{"compound": "LiYZn4", "space_group": "No. 65", "method": "phonons alone in r2SCAN, at 300 K", "electron MFP at 300 K from r²SCAN [nm]": 6.0}
{"compound": "PdBi2", "space_group": "No. 225", "method": "phonons alone in r2SCAN, at 300 K", "electron MFP at 300 K from r²SCAN [nm]": 14.1}
{"compound": "Y2MgH2", "space_group": "I4/mmm", "method": "phonons alone in r2SCAN, at 300 K", "electron MFP at 300 K from r²SCAN [nm]": 8.2}
{"compound": "BaPtAs", "space_group": "P-6m2", "method": "phonons alone in r2SCAN, at 300 K", "electron MFP at 300 K from r²SCAN [nm]": 3.2}
{"compound": "CaTaB4", "space_group": "No. 191", "method": "phonons alone in r2SCAN, at 300 K", "electron MFP at 300 K from r²SCAN [nm]": 8.3}
{"compound": "Ni5Be3Si4", "space_group": "No. 166", "method": "phonons alone in r2SCAN, at 300 K", "electron MFP at 300 K from r²SCAN [nm]": 15.2}
{"compound": "ThBeSi", "space_group": "No. 194", "method": "phonons alone in r2SCAN, at 300 K", "electron MFP at 300 K from r²SCAN [nm]": 27.3}
{"compound": "YAlSi", "space_group": "No. 187", "method": "phonons alone in r2SCAN, at 300 K", "electron MFP at 300 K from r²SCAN [nm]": 27.0}